First-principles data

With r2SCAN, we obtain for Al on Zr's site next to La on Zr's site in HfZrO4 [Pc] (an ordered alloy) an association energy (Al_Zr[-1] + La_Zr[-1] → (Al_Zr-La_Zr)[-2], > 0 is attractive) of 0.19 eV.

Calculations on La on Hf's site next to La on Hf's site in HfO2 [Pca21] with HSE06 (remark: the host may rearrange around La_Hf–La_Hf(+2); the host may rearrange around La_Hf(+2)) yield an association energy (Fermi level at the host's own trapped hole's level, > 0 is attractive) of 0.25 eV.

With HSE06, we obtain for a Cl–vacancy defect pair (Cl_C–V_C) in 4H-silicon carbide (remark: Cl_C–v_C(0) has rearranged away from the named sites) an association energy (Cl_C[0] + V_C[0] → (Cl_C-V_C)[0], > 0 is attractive) of 3.08 eV.

Calculations on C on O's site next to interstitial Cu in alpha-Al2O3 [R-3c] with HSE06 (remark: C_O–Cu_i(+8) may not be converged; C_O(+6) may not be converged; a level of C_O–Cu_i may be missing) yield an association energy (C_O[+6] + Cu_i[+2] → (C_O-Cu_i)[+8], > 0 is attractive) of -3.06 eV.